First-principles data

When the Ca(Hf)-S(O) associate in monoclinic HfO2 (charge -1, spin 1/2, on the O site with 3 Hf at a mean 2.08 Å, about C1 symmetry, nucleus: O with 3 Hf at 2.05 to 2.25 Å and 1 S at 2.35 Å, 2.35 Å from the atom with the most spin) is calculated with HSE06 hybrid DFT (remark: this charge is never the stable one), the p contribution to the site's PAW-sphere spin magnetisation is 0.232 electrons.

We ran HSE06 hybrid DFT on the Al(Si)-K(i) associate in α-quartz SiO2 in P3_221, #154 (charge +1, spin 1/2, about C1 symmetry, nucleus: O with 2 Si at 1.61 to 1.62 Å, 2.56 Å from the atom with the most spin) (remark: HSE06, which gave the structure, may spread the hole too far) and found that its p contribution to the site's PAW-sphere spin magnetisation is 0.046 electrons.